DFT results

Compound & Symmetry & Case & Functional & Strain energy [meV/atom] & Shearing stress [GPa] \\
\hline
ZnTe & F-43m & +1.5% shear strain between [001] and [110] & PET-OMat-S+D3(BJ) (machine-learned potential) & 0.539 & 0.404 \\